Compound & Space group & Method & Remark & Result \\
\hline
Sr2GaN & Pnma & r2SCAN meta-GGA & - & bulk modulus K 43 GPa \\
potassium lead beryllium fluoride (K$_{2}$PbBe$_{2}$F$_{8}$) & R$\bar{3}$m, rhombohedral & r2SCAN+rVV10 & - & shear modulus of elasticity 25 GPa; modulus of elasticity 65 GPa \\
Ti3Sn2O10 & Cmm2 & r2SCANh & - & computed band gap 3.14 eV \\
samarium cobalt manganese oxide (Sm$_{2}$CoMnO$_{6}$) & P2$_{1}$/c, monoclinic & r2SCAN+U & 4f moments left out & site magnetic moment (max.) 2.75 μB; saturation magnetisation μ_0M_s 0.62 T; energy advantage of parallel spin alignment over the best alternative arrangement 17 meV per magnetic atom \\
B2 PdBe & - & GGA-PBEsol & - & ρ(300 K) 9.6 micro-ohm cm \\
intermetallic TiTa$_{3}$ & Amm2, orthorhombic & r2SCAN meta-GGA & - & photon-energy span of the hyperbolic band 0.00 eV; chroma C* 7; CIE 1976 lightness (L*) 73.4; CIELAB a* 7; b* 1; minimum plasma energy over polarizations 4.86 eV \\
ordered GeTe$_{0.5}$Se$_{0.5}$ & R$\bar{3}$m, rhombohedral & r2SCAN meta-GGA & - & computed band gap 0.28 eV \\
HgSnGeAsP & Pm, monoclinic & HSE06 hybrid DFT & - & calculated density 6.57 g/cm^3; E$_{hull}$ (compound itself excluded from the hull) 42 meV/atom \\
barium bismuth oxide (BaBi$_{2}$O$_{4}$) & C2/m, monoclinic & r2SCAN+rVV10 with the gap of HSE06, with independent particles & - & extinction coefficient k of the film at 365 nm 0.00; n$_{film}$(365 nm) 2.47 \\
chalcopyrite lithium gallium telluride & - & r2SCAN meta-GGA & - & net magnetic moment μ 0.00 μ_B/atom \\
CaCd2Se3 & Imm2 & r2SCAN+rVV10 & - & lattice thermal conductivity along the a axis at room temperature from the Boltzmann transport equation with r2SCAN 2.92 W/mK; κ$_{lat}$,b (300 K, BTE, r2SCAN) 1.71 W/mK; κ$_{L}$ along c at room temperature (r2SCAN-BTE) 1.61 W/mK; cutoff MFP giving half of the total lattice thermal conductivity at room temperature by the BTE with the r2SCAN meta-GGA 19.5 nm; isotopically pure average lattice thermal conductivity at room temperature (r2SCAN, BTE) 2.10 W/mK; four-phonon scattering fraction for heat-carrying modes at room temperature from the Boltzmann transport equation with r2SCAN 21.8 % \\
magnesium sesquicarbide & C2/m, monoclinic & r2SCAN meta-GGA & - & net magnetic moment μ 0.00 μ_B/atom \\
Hf2CSb & P63/mmc & GGA-PBEsol & - & bulk modulus K 155 GPa \\
natisite-type lithium titanium silicate & - & phonons at Γ and the response to a field (r2SCAN+U) & - & effective polar phonon frequency in energy units 38 meV \\
LiMn$_{2}$P$_{3}$O$_{10}$ & P2$_{1}$/m, monoclinic & r2SCAN+U & - & ΔE$_{f}$ -2.49 eV per atom \\
mercury thorium vanadium oxide (HgThV$_{2}$O$_{8}$) & I$\bar{4}$m2, tetragonal & r2SCAN meta-GGA & - & κ$_{L}$ along the highest-κ direction at room temperature (r2SCAN, BTE) 1.76 W/mK; relative increase in r²SCAN κ$_{lat}$ at room temperature on removing phonon-isotope scattering 0.1 % \\